DFT results

Al11NO15 in P1 / DFT (r2SCAN) / phononic thermal conductivity κ_ph parallel to the crystallographic a axis at 300 K from the BTE at the r2SCAN level 29.29 W m⁻¹ K⁻¹ / κ_ph(300 K) parallel to b from the Peierls–Boltzmann equation at the r²SCAN level 29.22 W m⁻¹ K⁻¹ / lattice thermal conductivity along the c axis at 300 K (BTE, r2SCAN) 26.99 W m⁻¹ K⁻¹ / thermal-conductivity-weighted median phonon mean free path at 300 K from r2SCAN BTE calculations 137.8 nm / isotopically pure average lattice thermal conductivity at 300 K (r2SCAN, BTE) 28.49 W m⁻¹ K⁻¹ / relative weight of four-phonon processes in the scattering of heat-conducting phonons at 300 K (r2SCAN Boltzmann transport) 2.2 %
BiCa2 in I4/mmm / r2SCAN+rVV10 / phononic thermal conductivity κ_ph parallel to the crystallographic a axis at 300 K from the BTE at the r2SCAN level 3.13 W m⁻¹ K⁻¹ / κ_ph(300 K) parallel to b from the Peierls–Boltzmann equation at the r²SCAN level 3.13 W m⁻¹ K⁻¹ / lattice thermal conductivity along the c axis at 300 K (BTE, r2SCAN) 2.59 W m⁻¹ K⁻¹ / thermal-conductivity-weighted median phonon mean free path at 300 K from r2SCAN BTE calculations 35.6 nm / isotopically pure average lattice thermal conductivity at 300 K (r2SCAN, BTE) 2.97 W m⁻¹ K⁻¹ / relative weight of four-phonon processes in the scattering of heat-conducting phonons at 300 K (r2SCAN Boltzmann transport) 7.2 %
BaCsSb in Pnma / DFT (r2SCAN) / phononic thermal conductivity κ_ph parallel to the crystallographic a axis at 300 K from the BTE at the r2SCAN level 0.63 W m⁻¹ K⁻¹ / κ_ph(300 K) parallel to b from the Peierls–Boltzmann equation at the r²SCAN level 1.07 W m⁻¹ K⁻¹ / lattice thermal conductivity along the c axis at 300 K (BTE, r2SCAN) 0.84 W m⁻¹ K⁻¹ / thermal-conductivity-weighted median phonon mean free path at 300 K from r2SCAN BTE calculations 15.0 nm / isotopically pure average lattice thermal conductivity at 300 K (r2SCAN, BTE) 0.85 W m⁻¹ K⁻¹ / relative weight of four-phonon processes in the scattering of heat-conducting phonons at 300 K (r2SCAN Boltzmann transport) 15.0 %
In2GaAlSiTe4 in P1 / r2SCAN+rVV10 / phononic thermal conductivity κ_ph parallel to the crystallographic a axis at 300 K from the BTE at the r2SCAN level 4.20 W m⁻¹ K⁻¹ / κ_ph(300 K) parallel to b from the Peierls–Boltzmann equation at the r²SCAN level 3.81 W m⁻¹ K⁻¹ / lattice thermal conductivity along the c axis at 300 K (BTE, r2SCAN) 3.96 W m⁻¹ K⁻¹ / thermal-conductivity-weighted median phonon mean free path at 300 K from r2SCAN BTE calculations 104.3 nm / isotopically pure average lattice thermal conductivity at 300 K (r2SCAN, BTE) 4.13 W m⁻¹ K⁻¹ / relative weight of four-phonon processes in the scattering of heat-conducting phonons at 300 K (r2SCAN Boltzmann transport) 8.0 %
Ba6O8Zr in Fm-3m / DFT (r2SCAN) / phononic thermal conductivity κ_ph parallel to the crystallographic a axis at 300 K from the BTE at the r2SCAN level 1.80 W m⁻¹ K⁻¹ / κ_ph(300 K) parallel to b from the Peierls–Boltzmann equation at the r²SCAN level 1.80 W m⁻¹ K⁻¹ / lattice thermal conductivity along the c axis at 300 K (BTE, r2SCAN) 1.80 W m⁻¹ K⁻¹ / thermal-conductivity-weighted median phonon mean free path at 300 K from r2SCAN BTE calculations 9.1 nm / isotopically pure average lattice thermal conductivity at 300 K (r2SCAN, BTE) 1.81 W m⁻¹ K⁻¹ / relative weight of four-phonon processes in the scattering of heat-conducting phonons at 300 K (r2SCAN Boltzmann transport) 12.6 %
La3Au3BiSb3 in C2 / DFT (r2SCAN) / phononic thermal conductivity κ_ph parallel to the crystallographic a axis at 300 K from the BTE at the r2SCAN level 1.50 W m⁻¹ K⁻¹ / κ_ph(300 K) parallel to b from the Peierls–Boltzmann equation at the r²SCAN level 1.48 W m⁻¹ K⁻¹ / lattice thermal conductivity along the c axis at 300 K (BTE, r2SCAN) 1.48 W m⁻¹ K⁻¹ / thermal-conductivity-weighted median phonon mean free path at 300 K from r2SCAN BTE calculations 58.0 nm / isotopically pure average lattice thermal conductivity at 300 K (r2SCAN, BTE) 1.49 W m⁻¹ K⁻¹ / relative weight of four-phonon processes in the scattering of heat-conducting phonons at 300 K (r2SCAN Boltzmann transport) 5.3 %
In6IrO12 in R-3 / DFT (r2SCAN) (remark: without scattering by spins) / phononic thermal conductivity κ_ph parallel to the crystallographic a axis at 300 K from the BTE at the r2SCAN level 3.44 W m⁻¹ K⁻¹ / κ_ph(300 K) parallel to b from the Peierls–Boltzmann equation at the r²SCAN level 3.44 W m⁻¹ K⁻¹ / lattice thermal conductivity along the c axis at 300 K (BTE, r2SCAN) 4.99 W m⁻¹ K⁻¹ / isotopically pure average lattice thermal conductivity at 300 K (r2SCAN, BTE) 3.96 W m⁻¹ K⁻¹ / r2SCAN-BTE phonon thermal conductivity at 300 K, maximised over all directions 4.99 W m⁻¹ K⁻¹
Ag2CdSSiTe3 in Cm / r2SCAN+rVV10 / phononic thermal conductivity κ_ph parallel to the crystallographic a axis at 300 K from the BTE at the r2SCAN level 0.63 W m⁻¹ K⁻¹ / κ_ph(300 K) parallel to b from the Peierls–Boltzmann equation at the r²SCAN level 0.58 W m⁻¹ K⁻¹ / lattice thermal conductivity along the c axis at 300 K (BTE, r2SCAN) 0.58 W m⁻¹ K⁻¹ / thermal-conductivity-weighted median phonon mean free path at 300 K from r2SCAN BTE calculations 24.0 nm / isotopically pure average lattice thermal conductivity at 300 K (r2SCAN, BTE) 0.58 W m⁻¹ K⁻¹ / relative weight of four-phonon processes in the scattering of heat-conducting phonons at 300 K (r2SCAN Boltzmann transport) 26.8 %